DFT results

We ran optB88-vdW on a neutral Pt vacancy (8-fold site) in Ca2ZrPt3Ge4 (P-4m2) (30-atom cell) and found that its density of states within about 0.4 eV of the Fermi level is 0.482 states/eV per atom.

When neutral interstitial B in MgAu<sub>2</sub>Sn (P4/mmm) (calculated in a cell of 32 atoms) is calculated with DFT (PBEsol), the density of states within about 0.4 eV of the Fermi level is 0.325 states/eV per atom.

When a neutral Re self-interstitial (Re_i) in Mo3ReS4Se4 (Imm2, #44) (periodic cell with 24 atoms) is calculated with v2-sregTM (remark: doubtful: the cells may differ in a second way, such as a distortion that only some of them made, so their differences needn't come from the stated change), the density of states within about 0.4 eV of the Fermi level is 0.191 states/eV per atom.

When a neutral missing Se atom (site 1 of 2) in Hf<sub>2</sub>NbSe<sub>2</sub>Te<sub>4</sub> (P3m1) (calculated in a cell of 36 atoms) is calculated with r2SCAN+D3(BJ), the density of states within about 0.4 eV of the Fermi level is 0.434 states/eV per atom.

We ran OFR2 on Co substituting for Ge in A15 Mo3Ge (Pm-3n) (1 in 8) and found that its density of states within about 0.4 eV of the Fermi level is 0.569 states/eV per atom.

We ran OFR2 on Hf incorporated on the Ta sublattice in TaPdCu<sub>4</sub> (F-43m) (on 1 of 4 sublattice sites) (remark: doubtful: the average over energy may be far from the value at the Fermi level itself, and can even change the other way) and found that its density of states within about 0.4 eV of the Fermi level is 0.468 states/eV per atom.

We ran DFT (PBEsol) on Ni incorporated on the Pt sublattice (8-fold site) in Y<sub>2</sub>HfPt<sub>3</sub>Si<sub>4</sub> (P-4m2) (on 1 of 9 sublattice sites) (remark: doubtful: it relaxed to a cell whose proportions differ from the given one's by over 8%) and found that its density of states within about 0.4 eV of the Fermi level is 0.375 states/eV per atom.

When Mg<sub>2</sub>Pb (Fm-3m) is calculated with HSE06 hybrid DFT, the density of states within about 0.4 eV of the Fermi level is 0.065 states/eV per atom.